When PtPdBr8 (Imm2) is calculated with RPBE, the density of states N(E) averaged over approximately E_F ± 0.2 eV is 1.044 states/eV per atom, the G_VRH is 5.49 GPa, the Hill-averaged Young's modulus is 14.71 GPa, the Poisson's ratio (Hill) is 0.339, the isotropic aggregate V_P is 2.085 km s⁻¹ and the transverse sound velocity v_t of the polycrystalline aggregate is 1.029 km s⁻¹.